DFT results

Q: What does r2SCAN meta-GGA give for Co4Be17Al3 intermetallic (space group P-43m) (spin-orbit: if heavy)?
A: The lowest principal value of ρe-ph at 300 K from r2SCAN with any correction for spin-orbit interaction is 19.64 μΩ-cm, the resistivity anisotropy ρ_max/ρ_min (r2SCAN, with any spin-orbit correction) is 1.00, the Ziman resistivity ρe-ph at T = 77 K (r²SCAN plus SOC correction, if any) is 0.75 μΩ-cm, the relative temperature coefficient of the electron-phonon resistivity, d(ln ρ)/dT, at 300 K is 0.531 % per K, the electron transport relaxation time τtr at 300 K (Drude model, r2SCAN, incl. any SOC correction) is 29.7 fs and the ħω_p (r2SCAN, incl. any SOC correction) is 2.90 eV.

Q: What does r2SCAN meta-GGA give for palladium sulfide (Pd3S8) (space group R-3)?
A: The lowest principal value of ρe-ph at 300 K from r2SCAN with any correction for spin-orbit interaction is 41.78 μΩ-cm.

Q: What does r2SCAN meta-GGA give for orthorhombic nickel germanide (spin-orbit: if heavy)?
A: The lowest principal value of ρe-ph at 300 K from r2SCAN with any correction for spin-orbit interaction is 9.61 μΩ-cm, the resistivity anisotropy ρ_max/ρ_min (r2SCAN, with any spin-orbit correction) is 1.25, the Ziman resistivity ρe-ph at T = 77 K (r²SCAN plus SOC correction, if any) is 1.59 μΩ-cm, the temperature coefficient of the phonon-limited resistivity at 300 K (r2SCAN, with any spin-orbit correction) is 0.366 % per K, the electron mean free time in the Drude model at 300 K is 17.2 fs and the ħω_p (r²SCAN) is 5.12 eV.

Q: What does r2SCAN meta-GGA give for AsIn4Se (space group P-3m1) (spin-orbit: if heavy)?
A: The lowest principal value of ρe-ph at 300 K from r2SCAN with any correction for spin-orbit interaction is 23.06 μΩ-cm, the resistivity anisotropy ρ_max/ρ_min (r2SCAN, with any spin-orbit correction) is 1.68, the Ziman resistivity ρe-ph at T = 77 K (r²SCAN plus SOC correction, if any) is 5.48 μΩ-cm, the temperature coefficient of the phonon-limited resistivity at 300 K (r2SCAN, with any spin-orbit correction) is 0.345 % per K, the electron transport relaxation time τtr at 300 K (Drude model, r2SCAN, incl. any SOC correction) is 8.8 fs and the ħω_p (r2SCAN, incl. any SOC correction) is 4.58 eV.

Task: estimate the r2SCAN meta-GGA result for ruthenium monoboride (space group I41md).
Answer: lowest principal value of ρe-ph at 300 K from r2SCAN with any correction for spin-orbit interaction 26.18 μΩ-cm

Q: What does r2SCAN meta-GGA give for Pd4Ag3Zn intermetallic (space group P4/mmm) (spin-orbit: if heavy)?
A: The lowest principal value of ρe-ph at 300 K from r2SCAN with any correction for spin-orbit interaction is 2.40 μΩ-cm, the resistivity anisotropy ρ_max/ρ_min (r2SCAN, with any spin-orbit correction) is 1.08, the Ziman resistivity ρe-ph at T = 77 K (r²SCAN plus SOC correction, if any) is 0.44 μΩ-cm, the temperature coefficient of the phonon-limited resistivity at 300 K (r2SCAN, with any spin-orbit correction) is 0.353 % per K, the electron mean free time in the Drude model at 300 K is 46.5 fs and the ħω_p (r²SCAN) is 6.54 eV.

Task: estimate the r2SCAN meta-GGA result for Sc3Zr2N5 (space group C2/m) (spin-orbit: if heavy).
Answer: lowest principal value of ρe-ph at 300 K from r2SCAN with any correction for spin-orbit interaction 11.81 μΩ-cm, resistivity anisotropy ρ_max/ρ_min (r2SCAN, with any spin-orbit correction) 1.08, electron-phonon resistivity at 77 K in the Ziman approximation 0.53 μΩ-cm, temperature coefficient of the phonon-limited resistivity at 300 K (r2SCAN, with any spin-orbit correction) 0.499 % per K, electron transport relaxation time τtr at 300 K (Drude model, r2SCAN, incl. any SOC correction) 11.7 fs and ħω_p (r2SCAN, incl. any SOC correction) 5.82 eV

Q: What does r2SCAN meta-GGA give for CoBe8Ga intermetallic (space group R-3m) (spin-orbit: if heavy)?
A: The lowest principal value of ρe-ph at 300 K from r2SCAN with any correction for spin-orbit interaction is 27.25 μΩ-cm, the resistivity anisotropy ρ_max/ρ_min (r2SCAN, with any spin-orbit correction) is 1.00, the Ziman resistivity ρe-ph at T = 77 K (r²SCAN plus SOC correction, if any) is 2.26 μΩ-cm, the relative temperature coefficient of the electron-phonon resistivity, d(ln ρ)/dT, at 300 K is 0.449 % per K, the electron transport relaxation time τtr at 300 K (Drude model, r2SCAN, incl. any SOC correction) is 11.5 fs and the ħω_p (r2SCAN, incl. any SOC correction) is 3.95 eV.

Q: What does r2SCAN meta-GGA give for titanium beryllium carbide (TiBe2C2) (space group P-3m1) (spin-orbit: if heavy)?
A: The lowest principal value of ρe-ph at 300 K from r2SCAN with any correction for spin-orbit interaction is 18.34 μΩ-cm, the resistivity anisotropy ρ_max/ρ_min (r2SCAN, with any spin-orbit correction) is 1.01, the electron-phonon resistivity at 77 K in the Ziman approximation is 0.88 μΩ-cm, the temperature coefficient of the phonon-limited resistivity at 300 K (r2SCAN, with any spin-orbit correction) is 0.519 % per K, the electron transport relaxation time τtr at 300 K (Drude model, r2SCAN, incl. any SOC correction) is 25.4 fs and the ħω_p (r2SCAN, incl. any SOC correction) is 3.23 eV.

Q: What does r2SCAN meta-GGA give for Ge2N6ScTi2 (space group R-3m) (spin-orbit: if heavy)?
A: The lowest principal value of ρe-ph at 300 K from r2SCAN with any correction for spin-orbit interaction is 42.02 μΩ-cm, the resistivity anisotropy ρ_max/ρ_min (r2SCAN, with any spin-orbit correction) is 224.09, the Ziman resistivity ρe-ph at T = 77 K (r²SCAN plus SOC correction, if any) is 3.98 μΩ-cm, the temperature coefficient of the phonon-limited resistivity at 300 K (r2SCAN, with any spin-orbit correction) is 0.472 % per K, the electron transport relaxation time τtr at 300 K (Drude model, r2SCAN, incl. any SOC correction) is 9.5 fs and the ħω_p (r2SCAN, incl. any SOC correction) is 2.86 eV.

Q: What does r2SCAN meta-GGA give for molybdenum nickel boride (Mo3NiB3) (space group Cmcm) (spin-orbit: if heavy)?
A: The lowest principal value of ρe-ph at 300 K from r2SCAN with any correction for spin-orbit interaction is 20.69 μΩ-cm, the resistivity anisotropy ρ_max/ρ_min (r2SCAN, with any spin-orbit correction) is 1.42, the Ziman resistivity ρe-ph at T = 77 K (r²SCAN plus SOC correction, if any) is 1.83 μΩ-cm, the temperature coefficient of the phonon-limited resistivity at 300 K (r2SCAN, with any spin-orbit correction) is 0.433 % per K, the electron mean free time in the Drude model at 300 K is 13.9 fs and the ħω_p (r²SCAN) is 3.86 eV.

Q: What does r2SCAN meta-GGA give for B3BeNZr3 (space group R3m) (spin-orbit: if heavy)?
A: The lowest principal value of ρe-ph at 300 K from r2SCAN with any correction for spin-orbit interaction is 13.05 μΩ-cm, the resistivity anisotropy ρ_max/ρ_min (r2SCAN, with any spin-orbit correction) is 1.41, the Ziman resistivity ρe-ph at T = 77 K (r²SCAN plus SOC correction, if any) is 0.90 μΩ-cm, the temperature coefficient of the phonon-limited resistivity at 300 K (r2SCAN, with any spin-orbit correction) is 0.489 % per K, the electron mean free time in the Drude model at 300 K is 26.1 fs and the ħω_p (r²SCAN) is 3.40 eV.

Task: estimate the r2SCAN meta-GGA result for TiMoC2 (space group P63/mmc) (spin-orbit: if heavy).
Answer: lowest principal value of ρe-ph at 300 K from r2SCAN with any correction for spin-orbit interaction 42.78 μΩ-cm, resistivity anisotropy ρ_max/ρ_min (r2SCAN, with any spin-orbit correction) 1.59, Ziman resistivity ρe-ph at T = 77 K (r²SCAN plus SOC correction, if any) 2.52 μΩ-cm, temperature coefficient of the phonon-limited resistivity at 300 K (r2SCAN, with any spin-orbit correction) 0.519 % per K, electron transport relaxation time τtr at 300 K (Drude model, r2SCAN, incl. any SOC correction) 23.3 fs and ħω_p (r2SCAN, incl. any SOC correction) 2.07 eV

Q: What does r2SCAN meta-GGA give for Na4ScAs (space group P4/nmm) (spin-orbit: if heavy)?
A: The lowest principal value of ρe-ph at 300 K from r2SCAN with any correction for spin-orbit interaction is 9.44 μΩ-cm, the resistivity anisotropy ρ_max/ρ_min (r2SCAN, with any spin-orbit correction) is 31.44, the Ziman resistivity ρe-ph at T = 77 K (r²SCAN plus SOC correction, if any) is 2.69 μΩ-cm, the temperature coefficient of the phonon-limited resistivity at 300 K (r2SCAN, with any spin-orbit correction) is 0.350 % per K, the electron mean free time in the Drude model at 300 K is 24.2 fs and the ħω_p (r²SCAN) is 3.81 eV.

Q: What does r2SCAN meta-GGA give for RuRhAl2 intermetallic (space group Fm-3m) (spin-orbit: if heavy)?
A: The lowest principal value of ρe-ph at 300 K from r2SCAN with any correction for spin-orbit interaction is 2.72 μΩ-cm, the resistivity anisotropy ρ_max/ρ_min (r2SCAN, with any spin-orbit correction) is 1.00, the Ziman resistivity ρe-ph at T = 77 K (r²SCAN plus SOC correction, if any) is 0.28 μΩ-cm, the temperature coefficient of the phonon-limited resistivity at 300 K (r2SCAN, with any spin-orbit correction) is 0.398 % per K, the electron transport relaxation time τtr at 300 K (Drude model, r2SCAN, incl. any SOC correction) is 43.1 fs and the ħω_p (r2SCAN, incl. any SOC correction) is 6.46 eV.

Task: estimate the r2SCAN meta-GGA result for zirconium carbosulfide MAX phase (space group P63/mmc).
Answer: lowest principal value of ρe-ph at 300 K from r2SCAN with any correction for spin-orbit interaction 13.40 μΩ-cm